Simulation summary

When the v(Ge)[0] defect (site 2 of 3) in Ge5Si9 [C2, No. 5] (28-atom cell, Si-rich) is calculated with PBEsol (remark: doubtful: it includes the strain energy of another functional's geometry), the formation enthalpy is 3.83 eV.

When the v(Al)[0] defect (site 2 of 2) in ScInAl2O6 [R3, No. 146] (40-atom cell, from the pure elements) is calculated with LDA (remark: doubtful: it includes the strain energy of another functional's geometry), the formation enthalpy is 12.74 eV.

When the O(i)[0] defect in GeSi3O8 [Cmmm, No. 65] (24-atom cell, from the pure elements) is calculated with PBE, the formation enthalpy is 4.47 eV.

We ran PET-MAD-S 1.6+D3(BJ) (machine-learned potential) on the v(W)[0] defect in WSeTe [P63mc, No. 186] (24-atom cell, from the pure elements) and found that its formation enthalpy is 2.48 eV.

When the v(Cd)[0] defect in CdCl2 [R-3m, No. 166] (48-atom cell, Cd-rich) is calculated with MACE-MPA-0+D3(BJ) (machine-learned potential), the formation enthalpy is 3.46 eV.

When the Ga(Mo)[0] defect in A15 Mo3Ga (32-atom cell, Ga-rich) is calculated with WC (remark: doubtful: it includes the strain energy of another functional's geometry), the formation enthalpy is 1.10 eV.

When the Va(V)[0] defect (3-fold site) in Ta2VN3 [P3, No. 143] (36-atom cell, from the pure elements) is calculated with PET-OMAD-S (machine-learned potential), the formation enthalpy is 3.97 eV.

We ran PBEsol on the Si(Ge)[0] defect (site 2 of 3) in Ge3Si5 [Pmm2, No. 25] (32-atom cell, Ge-rich) and found that its formation enthalpy is -0.04 eV.